DFT results

TaV2Ga [P4/mmm], Sn(Ga), 25% Sn doping by PBEsol+SOC => density of states within about 0.4 eV of the Fermi level 0.907 states/eV per atom
Mg2IrCuO6 [R3] by rev-vdW-DF2 => density of states within about 0.4 eV of the Fermi level 0.572 states/eV per atom
Bi3Se4 [R-3m] by vdW-DF3-opt1 => density of states within about 0.4 eV of the Fermi level 0.385 states/eV per atom
HfZr3Pd2 [P4mm] by r²SCAN => density of states within about 0.4 eV of the Fermi level 0.662 states/eV per atom